Simulation summary

magnesium zinc oxide (Mg2ZnO3) [Ama2], (010) surface plane, 7.9 Å thick; HISS; electron affinity 2.63 eV
cadmium gallium bismuth sulfide (CdGa4Bi4S) [R3m], (010) surface plane, 8.9 Å thick; r²SCAN; electron affinity 3.77 eV
potassium sodium niobium selenide (K2NaNbSe4) [I-42m], (001) surface plane, 10.9 Å thick; DFT-LDA; electron affinity 4.08 eV
lead ruthenium bismuth oxide (Pb2RuBiO6) [P21/c], (001) surface plane, 12.5 Å thick; r2SCAN+rVV10 (remark: not the ground state); electron affinity 4.21 eV
BaTeI [Immm], (010) surface, 6.5 Å film; r²SCAN; electron affinity 3.02 eV
ordered InTe0.5Se0.5 [Cm], ultrathin sheet, 2L; r2SCAN+D3(BJ) (remark: doubtful); electron affinity 4.04 eV
β-RbCrCl3(100) [C2/m], 12.0 Å thick; AM05 (remark: not the ground state); electron affinity 3.03 eV
cobalt rhodium fluoride (CoRhF6) [R-3], (11-20) surface plane, 12.4 Å thick; HISS (remark: doubtful: this k-mesh is coarse for a metal); electron affinity 7.85 eV